- bilayer V2CS2: r²SCAN+rVV10 (remark: this method failed a lab check: work of separation) work of separation 0.404 J/m²
- Si/Si0.0625Ge0.9375 heterojunction (substrate: Ge(001)): HSE06 + SOC electron barrier from the first layer into the second 0.773 eV, hole barrier from the first layer into the second -0.482 eV, theoretical first layer's gap 0.469 eV, theoretical second layer's gap 0.760 eV
- V(100) on top of BaNbO3(100): r²SCAN+rVV10 work of separation 4.50 J/m², shortest distance across 1.96 Å, contact potential 1.61 eV
- Ni3Sn4(100) on top of BaH2(001), coincidence cell 4: r²SCAN+rVV10 shortest distance across 1.55 Å, interface dipole 2.21 eV
- Mg0.7Zr0.3O1.3 on 4H-SiC: dielectric-dependent PBE0 (remark: a learned potential made the glass) theoretical insulator gap 5.96 eV
- BN/GaSe heterobilayer: r²SCAN+rVV10 with HSE06 band edges electron barrier from the lower sheet into the upper 2.30 eV
- RbAu(110)/BaSe3(100) junction: r²SCAN+rVV10 with HSE06 band edges valence offset (film less substrate) 0.543 eV, conduction offset (film less substrate) -1.13 eV
- Fm-3m Pd(111) on R-3m LiRhO2(0001): r²SCAN+rVV10 with HSE06 band edges (remark: this method failed a lab check: a barrier's change between two metals on one substrate) electron barrier 2.25 eV, hole barrier 1.13 eV
- trigonal CSc2 (#164): r²SCAN largest atomic moment 0.10 μB, magnetisation 0.00 T, size of the spin polarisation at Fermi level 0.00 %, lead of parallel spins over the best other order -26 meV per magnetic atom
- CH/In2Se3-tet heterobilayer: r²SCAN+rVV10 with HSE06 band edges electron barrier from the lower sheet into the upper 2.93 eV
- RbH(110) on top of MgAl2O4(100), coincidence cell 3: r²SCAN+rVV10 shortest distance across 1.66 Å
- LaZn(110) on top of CuAlTe2(110): r²SCAN+rVV10 shortest distance across 2.35 Å, interface dipole -1.01 eV
- beta-NaFeO2-type GeN2Zn: r²SCAN+rVV10 formation energy -0.40 eV/atom
- Ti6O(0001) on top of Cu(111): r²SCAN+rVV10 work of separation 4.15 J/m², shortest distance across 2.47 Å, contact potential -0.204 eV
- CaHCl(001)/Ta3N5(110) junction: r²SCAN+rVV10 with HSE06 band edges valence offset (film less substrate) -1.28 eV, conduction offset (film less substrate) 1.41 eV
- Nd2S3(101)/BaSnO3(110) junction: r²SCAN+rVV10 with HSE06 band edges (remark: 4f levels left out) valence offset (film less substrate) 2.18 eV, conduction offset (film less substrate) 1.03 eV
- P63/mmc RhTe(10-11) on P63/mmc BN(0001): r²SCAN+rVV10 shortest distance across 3.49 Å
- In0.9375Ga0.0625As/InP heterojunction (substrate: AlAs0.3125Sb0.6875(001)): HSE06 + SOC electron barrier from the first layer into the second 0.469 eV, hole barrier from the first layer into the second 0.358 eV, theoretical first layer's gap 0.327 eV, theoretical second layer's gap 1.15 eV
- rhombohedral Al2O3(01-12) on top of Ca2Si(001): r²SCAN+rVV10 work of separation 1.14 J/m², shortest distance across 2.32 Å, interface dipole 0.372 eV
- Ag2SO4(111)/AgScSe2(0001) junction: r²SCAN+rVV10 with HSE06 band edges valence offset (film less substrate) -1.40 eV, conduction offset (film less substrate) 0.412 eV
- GaSb/In0.4375Ga0.5625Sb on In0.0625Ga0.9375Sb(001): HSE06 + SOC electron barrier from the first layer into the second -0.115 eV, hole barrier from the first layer into the second -0.108 eV, theoretical first layer's gap 0.538 eV, theoretical second layer's gap 0.314 eV
- AlAs(110) on top of tetragonal HfO2(100), coincidence cell 2: r²SCAN+rVV10 work of separation 1.08 J/m², shortest distance across 1.71 Å, interface dipole 2.50 eV
- TaTe4(100) on top of InGaSb2(100) [zincblende (110)]: r²SCAN+rVV10 shortest distance across 3.06 Å, interface dipole 0.224 eV
- Al0.5In0.5O0.91N0.39 on GaN: r²SCAN with hybrid band edges (remark: a learned potential made the glass; this method failed a lab check: barrier for electrons) electron barrier -0.626 eV